First-principles data

At the PBEsol+DMFT level, the (11-20) face of copper aluminum fluoride (CuAlF6) in R-3 (7.3 Å thick layer) shows a largest long-lived d-shell local moment in the paramagnetic state of 1.843 μB and a max. instantaneous d moment of 1.880 μB. At the PBEsol+DMFT level, substitutional Ta on the Mn site (Ta_Mn) in full-Heusler MnCo2Si (1 out of 8) shows a largest long-lived d-shell local moment in the paramagnetic state of 3.300 μB and a max. instantaneous d moment of 3.502 μB. At the PBEsol+DMFT level, substitutional Pb on the Ga site (Pb_Ga) in Cr-Pt-Ga compound CrPt6Ga in P4/mmm (1 out of 4) shows a largest long-lived d-shell local moment in the paramagnetic state of 3.621 μB and a max. instantaneous d moment of 3.842 μB. According to PBEsol+DMFT, a neutral vacant Mn site (Va_Mn) (site 2 of 2) in LiMnPO5 in P-1 (32-atom supercell) has a largest long-lived d-shell local moment in the paramagnetic state of 2.530 μB and a max. instantaneous d moment of 2.852 μB. At the PBEsol+DMFT level, Li substituting for Pd (4-fold site) in La2FePd3As4 in C222 (1 in 9) (remark: not the ground state) shows a largest long-lived d-shell local moment in the paramagnetic state of 2.162 μB and a max. instantaneous d moment of 2.496 μB. At the PBEsol+DMFT level, scandium titanium oxide (ScTiO) in P4/nmm shows a largest long-lived d-shell local moment in the paramagnetic state of 0.214 μB, a max. instantaneous d moment of 1.649 μB and a quasiparticle mass renormalization of 1.196. At the PBEsol+DMFT level, substitutional Rh on the Ir site (Rh_Ir) in Ir-Co-Ga compound Ir2CoGa4 in R-3m (1 out of 8) shows a largest long-lived d-shell local moment in the paramagnetic state of 0.339 μB and a max. instantaneous d moment of 1.437 μB. At the PBEsol+DMFT level, ordered V2Se0.25S0.75 in I4mm shows a largest long-lived d-shell local moment in the paramagnetic state of 0.239 μB, a max. instantaneous d moment of 1.877 μB and a quasiparticle mass renormalization of 1.287. According to PBEsol+DMFT, MnPd3Al4 in P4/mmm has a largest long-lived d-shell local moment in the paramagnetic state of 1.671 μB, a max. instantaneous d moment of 2.430 μB and a quasiparticle mass renormalization of 2.677. At the PBEsol+DMFT level, the Zr-Co compound Zr2Co in I4/mcm shows a largest long-lived d-shell local moment in the paramagnetic state of 0.156 μB, a max. instantaneous d moment of 1.442 μB and a quasiparticle mass renormalization of 1.132. According to PBEsol+DMFT, the Zr-Ti-Cu compound ZrTiCu in Cm has a largest long-lived d-shell local moment in the paramagnetic state of 0.124 μB, a max. instantaneous d moment of 1.657 μB and a quasiparticle mass renormalization of 1.092. At the PBEsol+DMFT level, the (11-20) surface of LiCrSe2 in R-3m (3.7 Å film) shows a largest long-lived d-shell local moment in the paramagnetic state of 3.122 μB and a max. instantaneous d moment of 3.396 μB. At the PBEsol+DMFT level, the (100) face of yttrium manganese nickel germanide (YMnNiGe2) in I-4m2 (6.0 Å thick layer) shows a largest long-lived d-shell local moment in the paramagnetic state of 3.589 μB and a max. instantaneous d moment of 3.715 μB. At the PBEsol+DMFT level, substitutional P on the S site (P_S) (site 5 of 6) in WVS3Te in P3m1 (1 out of 18) shows a largest long-lived d-shell local moment in the paramagnetic state of 0.663 μB and a max. instantaneous d moment of 1.925 μB. At the PBEsol+DMFT level, Fe2CoGe in F-43m shows a largest long-lived d-shell local moment in the paramagnetic state of 2.488 μB and a max. instantaneous d moment of 2.705 μB. At the PBEsol+DMFT level, the (001) surface of MnSe2O5 in C2/c (7.6 Å film) shows a largest long-lived d-shell local moment in the paramagnetic state of 4.861 μB and a max. instantaneous d moment of 4.875 μB.